- LaAg₅Ba₂Se₅S (#8), +0.5% biaxial strain in the (010) plane: hybrid DFT (HSE06) calculated minimum direct energy gap 2.091 eV